First-principles data

1. t-phase HfO$_{2}$ (space group P42/nmc) with 6.25 cation% Y and 3.12 cation% Mo, zero pressure, one Hf$_{29}$Y$_{2}$MoO$_{64}$ SQS: HSE06 on r²SCAN+rVV10 geometries (remark: not checked against measurements) computed band gap (counting any defect levels) 3.66 eV
2. zinc blende ZnO with Li on 16.7% of the cation sites and Y on 16.7% of the cation sites, stress-free, one quasi-random Zn32Li8Y8O48 cell: HSE06 on r²SCAN+rVV10 geometries (remark: this method missed its lab check) computed band gap (counting any defect levels) 3.21 eV
3. a CuInP2S6-type monolayer of CuInP2Se6, at +2% biaxial strain, relaxed from a polar start, dipole pointing up: r²SCAN+rVV10 (remark: not checked against measurements) computed band gap 1.25 eV
4. Ba-doped tetragonal (P42/nmc) Hf$_{0.75}$Zr$_{0.25}$O$_{2}$ with Ba on 6.25% of cation sites and compensating vacancies on 3.12% of O sites, zero pressure, one Hf$_{23}$Zr$_{7}$Ba$_{2}$O$_{62}$ SQS: HSE06 (remark: not checked against measurements; the tetragonal cell is distorted, and is tetragonal only on average) computed band gap (counting any defect levels) 5.66 eV
5. t-phase HfO$_{2}$ (space group P42/nmc) with 6.25 cation% Y and 6.25 cation% Nb, in-plane lattice fixed to the polar phase's (001) plane at 0% biaxial strain, most stable orientation of this phase, one Hf$_{28}$Y$_{2}$Nb$_{2}$O$_{64}$ special quasirandom structure: HSE06 on r²SCAN+rVV10 geometries (remark: not checked against measurements) computed band gap (counting any defect levels) 4.91 eV
6. aluminum and tungsten co-doped HfO$_{2}$, antipolar orthorhombic phase (Pbca), at 12.5% and 6.25% of cation sites, respectively, zero pressure, one Hf$_{26}$Al$_{4}$W$_{2}$O$_{64}$ SQS: r²SCAN+rVV10 (remark: not checked against measurements) computed band gap (counting any defect levels) 2.67 eV
7. zb-GaN:Zn,Mo with Zn on 37.5% and Mo on 12.5% of cation sites, zero pressure, one Ga$_{24}$Zn$_{18}$Mo$_{6}$N$_{48}$ SQS: PBEsol (remark: the same calculation in HSE06 missed its lab check) computed band gap (counting any defect levels) 0.41 eV
8. antipolar orthorhombic (Pbca) ZrO2 with Lu on 6.25% of the cation sites and compensating vacancies on 1.56% of the O sites, clamped to the polar phase's (001) plane at +2% biaxial strain, in its own lowest orientation, one quasi-random Zr30Lu2O63 cell: PBEsol (remark: not checked against measurements) computed band gap (counting any defect levels) 3.41 eV
9. a bilayer of ZrSSe (Se-Zr-S from the bottom) on ZrS2 in AbC BaC stacking, sites lettered from the bottom, anions in capitals, strained to a common lattice: HSE06 on r²SCAN+rVV10 geometries (remark: not checked against measurements) computed band gap 1.32 eV
10. polar orthorhombic (Pca21) ZrO2 with S on 3.12% of the anion sites, stress-free, Zr32O62S2 cell, uniform polarization reversal with the polar and spacer layers swapping roles: HSE06 on r²SCAN+rVV10 geometries computed band gap (at the transition state) 3.74 eV
11. periodic (111) heterostructure of alternating B1-phase MgO and ZnO layers, sublayers of 2 and 1 cation planes, respectively, stress-free P$\bar{3}$m1 structure: DD-PBE0 on r²SCAN+rVV10 geometries (remark: not checked against measurements) computed band gap 6.00 eV
12. Hf$_{0.5}$Zr$_{0.5}$O$_{2}$ in the monoclinic P21/c phase, anion-codoped with N (3.12% of anion sites) and F (3.12% of anion sites), zero pressure, one Hf$_{16}$Zr$_{16}$O$_{60}$N$_{2}$F$_{2}$ SQS: HSE06 on r²SCAN+rVV10 geometries (remark: not checked against measurements) computed band gap (counting any defect levels) 5.08 eV
13. polar orthorhombic (Pca21) Hf0.5Zr0.5O2, (011) film at -2% biaxial strain, one quasi-random Hf16Zr16O64 cell, uniform polarization reversal through the tetragonal structure: HSE06 on r²SCAN+rVV10 geometries computed band gap (at the transition state) 5.96 eV
14. polar orthorhombic (Pca21) Hf0.5Zr0.5O2 with Ca on 6.25% of the cation sites and compensating vacancies on 3.12% of the O sites, (001) film at 0% biaxial strain, one quasi-random Hf15Zr15Ca2O62 cell, uniform polarization reversal with the polar and spacer layers swapping roles: HSE06 on r²SCAN+rVV10 geometries computed band gap (at the transition state) 5.31 eV
15. a (001) superlattice of perovskite SrTiO3 and SrZrO3, 2 and 2 cation planes in turn, stress-free, space group Pmc21: r²SCAN+rVV10 (remark: not checked against measurements) computed band gap 3.10 eV
16. parallel bilayer of H-WTe2 on HfS2 in AbC BcB stacking, sites labeled bottom to top, uppercase for anions and lowercase for cations, strained to the same lattice parameter: HSE06 on r²SCAN+rVV10 geometries (remark: not checked against measurements; rough, as the gap is nearly or fully closed) computed band gap 0.08 eV